DFT results

We ran DFT (r2SCAN) on Cu replacing Mo at the coincidence heterointerface of the tetragonal polymorph of MoSi2, (110) face, and the Ti-terminated (111) face of TiN (on the most strongly compressed Mo site, 0.71 nm²/solute, 4:9 matched surface cells, rotated 0.1°, TiN strained by 0.9%/0.6%) (remark: not checked against measurements; an idealized interface, with no sites tried inside the TiN) and found that its solute binding energy relative to a substitutional site in bulk MoSi2, negative if bound is -0.07 eV.
We ran DFT (r2SCAN) on B substituting for Si at the metastable form of the coincidence interface of tetragonal MoSi2(110) with O-terminated α-quartz SiO2(0001) (substituting for Si 0.6 Å from the interface plane, towards the SiO2, one solute atom per 1.59 nm², matched at 9:7 surface cells, rotated by 19°, SiO2 strained by 4.4% and 4%) (remark: not checked against measurements; an idealized interface, with no sites tried inside the SiO2; the partner has distorted; the clean interface may be only metastable; the host has moments that may be an artifact) and found that its solute binding energy relative to a substitutional site in bulk MoSi2, negative if bound is -0.83 eV.